bare W(110) surface, reaction Hf(NEtMe)4 → C12H31HfN4* + H* (by C-H scission; Hf(NEtMe)4 = tetrakis(ethylmethylamido)hafnium) at a full inhibitor layer of butanethiol (bound by BuSH → C4H9* + S* + ½ H2; 2.7 per nm²), less one molecule per cell,, 1.48 nm² cell
functional: r2SCAN+rVV10
length of the reacting C–H bond in the transition-state structure: 1.78 Å
length of the reacting H–W bond in the transition-state structure: 1.89 Å
length of the reacting C–W bond in the transition-state structure: 3.00 Å

bare Ru(0001), reaction Ru(tmm)(CO)3 → C7H5O3Ru* + H* (by C-H scission; Ru(tmm)(CO)3 = tricarbonyl(trimethylenemethane)ruthenium) at a full inhibitor layer of benzenethiol (bound by PhSH → C6H5* + S* + ½ H2; 1.9 per nm²), 1.57 nm² cell
functional: r2SCAN+rVV10
remark: the inhibitors move aside, over an unknown barrier
length of the reacting C–H bond in the transition-state structure: 1.59 Å
length of the reacting H–Ru bond in the transition-state structure: 1.62 Å
length of the reacting C–Ru bond in the transition-state structure: 2.13 Å